Computed values

Task: estimate the HSE12s result for ordered Hf2.5Ti1.5Ta3 (Pm) (in the Hf5Ti3Mo6 lattice).
Answer: calculated E_gap 0.00 eV

Q: What does TPSS give for Ta5Cr2 (R-3m)?
A: The calculated E_gap is 0.00 eV.

Q: What does TASK give for LaCr2Si2 (I4/mmm) (remark: not the ground state)?
A: The calculated E_gap is 0.00 eV.

Q: What does vdW-DF2 give for LiFeBr2I2 (C2)?
A: The calculated E_gap is 0.78 eV.

Task: estimate the HSE12s result for FeGaO4 (I41md) (-1.6% biaxial strain in the (001) plane).
Answer: calculated E_gap 0.23 eV

Q: What does r2SCAN give for Cu2NiSn (P4/mmm) (-4.5% uniaxial strain along [110])?
A: The calculated E_gap is 0.00 eV.

Task: estimate the HSE06 result for ordered In0.8Al0.2P0.8Sb0.2 (Imm2).
Answer: calculated E_gap 0.99 eV

Q: What does HSE06 give for AlPO2Se2 (P1)?
A: The calculated E_gap is 3.52 eV.

Q: What does PBE0-1/3+SOC give for ordered Cd0.5Hg0.5S0.25Te0.75 (P3m1) ((0001)-plane biaxial strain: -0.5%)?
A: The calculated E_gap is 1.03 eV.

Q: What does HSE06 give for BaCo2Ge (P63/mmc) (at 1.5 GPa)?
A: The calculated E_gap is 0.00 eV.

Task: estimate the r2SCAN result for Sn2Cd3Se2Te3 (R-3m).
Answer: calculated E_gap 0.00 eV

Q: What does DD-RSH-CAM give for GeH3BCl5PSi (P21/m) (at 1 GPa)?
A: The calculated E_gap is 5.53 eV.